Within PBEsol+DMFT, NbFeCoSi (#216) is found to have a largest lasting moment of a d shell in the paramagnet of 0.723 μB, a largest instantaneous moment of a d shell of 1.799 μB and a mass enhancement of the quasiparticles of 2.376.

TaW2VP4 (C2) was studied in PBEsol+DMFT, where its largest lasting moment of a d shell in the paramagnet equals 0.227 μB, its largest instantaneous moment of a d shell equals 1.834 μB and its mass enhancement of the quasiparticles equals 1.103.

TiGaSi (#63) (P = 12 GPa) was studied in PBEsol+DMFT, where its largest lasting moment of a d shell in the paramagnet equals 0.111 μB, its largest instantaneous moment of a d shell equals 1.635 μB and its mass enhancement of the quasiparticles equals 1.116.

Within PBEsol+DMFT, Nb5AlC2 (#187) is found to have a largest lasting moment of a d shell in the paramagnet of 0.153 μB, a largest instantaneous moment of a d shell of 1.778 μB and a mass enhancement of the quasiparticles of 1.098.

Within PBEsol+DMFT, ZrVSe2Te2 (#156) is found to have a largest lasting moment of a d shell in the paramagnet of 1.472 μB, a largest instantaneous moment of a d shell of 2.251 μB and a mass enhancement of the quasiparticles of 2.489.

Within PBEsol+DMFT, YMoC2 (#194) is found to have a largest lasting moment of a d shell in the paramagnet of 0.071 μB, a largest instantaneous moment of a d shell of 1.722 μB and a mass enhancement of the quasiparticles of 1.046.

Within PBEsol+DMFT, Ca2RhPt3 (#166) (shear strain of +4.5% between the [1-100] and [0001] directions) is found to have a largest lasting moment of a d shell in the paramagnet of 0.054 μB, a largest instantaneous moment of a d shell of 1.124 μB and a mass enhancement of the quasiparticles of 1.058.

MgRhPtAl (#216) was studied in PBEsol+DMFT, where its largest lasting moment of a d shell in the paramagnet equals 0.082 μB, its largest instantaneous moment of a d shell equals 1.062 μB and its mass enhancement of the quasiparticles equals 1.077.

ZnTiO3 (#2) (-1% biaxial strain parallel to (001)) was studied in PBEsol+DMFT, where its largest lasting moment of a d shell in the paramagnet equals 0.049 μB and its largest instantaneous moment of a d shell equals 1.196 μB.

Within PBEsol+DMFT, Ba2V2Se2OF2 (I4/mmm) (-1.5% uniaxial strain along [100]) (remark: not the ground state) is found to have a largest lasting moment of a d shell in the paramagnet of 2.904 μB and a largest instantaneous moment of a d shell of 3.009 μB.

MgMnNi4Au2N2 (#139) was studied in PBEsol+DMFT (remark: not the ground state), where its largest lasting moment of a d shell in the paramagnet equals 3.445 μB and its largest instantaneous moment of a d shell equals 3.622 μB.

HfRuCoSi (F-43m) was studied in PBEsol+DMFT, where its largest lasting moment of a d shell in the paramagnet equals 0.562 μB, its largest instantaneous moment of a d shell equals 1.456 μB and its mass enhancement of the quasiparticles equals 1.804.

L12 CrPd3 (uniaxially strained by -1.5% along [001], zero transverse strain) was studied in PBEsol+DMFT, where its largest lasting moment of a d shell in the paramagnet equals 4.239 μB and its largest instantaneous moment of a d shell equals 4.343 μB.

Within PBEsol+DMFT, YNiHgSn2 (#119) is found to have a largest lasting moment of a d shell in the paramagnet of 0.049 μB, a largest instantaneous moment of a d shell of 0.928 μB and a mass enhancement of the quasiparticles of 1.162.

Within PBEsol+DMFT, Sr2MnO4 (I4/mmm) (+1.2% biaxial strain in the (100) plane) (remark: not the ground state) is found to have a largest lasting moment of a d shell in the paramagnet of 2.949 μB and a largest instantaneous moment of a d shell of 3.155 μB.

Sc2NiAg (#123) was studied in PBEsol+DMFT, where its largest lasting moment of a d shell in the paramagnet equals 0.067 μB, its largest instantaneous moment of a d shell equals 1.028 μB and its mass enhancement of the quasiparticles equals 1.091.

La2TiTe (R-3m) (on the lattice of La2IrTe) was studied in PBEsol+DMFT, where its largest lasting moment of a d shell in the paramagnet equals 1.577 μB, its largest instantaneous moment of a d shell equals 2.092 μB and its mass enhancement of the quasiparticles equals 2.555.

Within PBEsol+DMFT, VSn2S6 (#148) (keeping the ZrSn2S6 lattice) is found to have a largest lasting moment of a d shell in the paramagnet of 0.578 μB, a largest instantaneous moment of a d shell of 1.835 μB and a mass enhancement of the quasiparticles of 1.446.

Within PBEsol+DMFT, Co4Zn (I4/m) (at 12 GPa) is found to have a largest lasting moment of a d shell in the paramagnet of 0.659 μB, a largest instantaneous moment of a d shell of 1.542 μB and a mass enhancement of the quasiparticles of 2.107.

TiNb4AlC2 (#187) was studied in PBEsol+DMFT, where its largest lasting moment of a d shell in the paramagnet equals 0.320 μB, its largest instantaneous moment of a d shell equals 1.696 μB and its mass enhancement of the quasiparticles equals 1.160.

Within PBEsol+DMFT, HfTiB4 (#191) is found to have a largest lasting moment of a d shell in the paramagnet of 0.047 μB, a largest instantaneous moment of a d shell of 1.550 μB and a mass enhancement of the quasiparticles of 1.055.

Within PBEsol+DMFT, Ba2Ir2RhAuB4 (#21) is found to have a largest lasting moment of a d shell in the paramagnet of 0.027 μB, a largest instantaneous moment of a d shell of 1.230 μB and a mass enhancement of the quasiparticles of 1.005.

Within PBEsol+DMFT, Mg2Rh3In (#65) is found to have a largest lasting moment of a d shell in the paramagnet of 0.049 μB, a largest instantaneous moment of a d shell of 1.080 μB and a mass enhancement of the quasiparticles of 1.137.

Within PBEsol+DMFT, TaNb2Si2 (#127) is found to have a largest lasting moment of a d shell in the paramagnet of 0.051 μB, a largest instantaneous moment of a d shell of 1.705 μB and a mass enhancement of the quasiparticles of 1.046.

Cs2KCuF6 double perovskite (-2.4% biaxial strain parallel to (111)) was studied in PBEsol+DMFT, where its largest lasting moment of a d shell in the paramagnet equals 1.792 μB and its largest instantaneous moment of a d shell equals 1.840 μB.

MoFe2GaN (#123) was studied in PBEsol+DMFT, where its largest lasting moment of a d shell in the paramagnet equals 1.569 μB, its largest instantaneous moment of a d shell equals 2.194 μB and its mass enhancement of the quasiparticles equals 4.142.

Within PBEsol+DMFT, AgNiIn3 (#156) is found to have a largest lasting moment of a d shell in the paramagnet of 0.012 μB, a largest instantaneous moment of a d shell of 0.942 μB and a mass enhancement of the quasiparticles of 1.111.

Within PBEsol+DMFT, BiMoN3 (#63) is found to have a largest lasting moment of a d shell in the paramagnet of 0.073 μB and a largest instantaneous moment of a d shell of 1.663 μB.

TiGeN2O (Cc) was studied in PBEsol+DMFT, where its largest lasting moment of a d shell in the paramagnet equals 0.016 μB and its largest instantaneous moment of a d shell equals 1.274 μB.

Mn5Pb (#65) was studied in PBEsol+DMFT, where its largest lasting moment of a d shell in the paramagnet equals 3.133 μB and its largest instantaneous moment of a d shell equals 3.363 μB.

Ti2ZrSnS8 (#8) was studied in PBEsol+DMFT, where its largest lasting moment of a d shell in the paramagnet equals 0.048 μB and its largest instantaneous moment of a d shell equals 1.421 μB.

HfMnAu4 (C2/m) was studied in PBEsol+DMFT, where its largest lasting moment of a d shell in the paramagnet equals 3.930 μB and its largest instantaneous moment of a d shell equals 4.013 μB.